| Formula | Symmetry | Method | Remark | E_mix (ref. RuAl and RuSn, both Pm-3m) [meV atom⁻¹] |
|---|---|---|---|---|
| SnAlRu2 | P4/mmm, no. 123 | SCAN | doubtful: it includes the strain energy of another functional's geometry | -16.53 |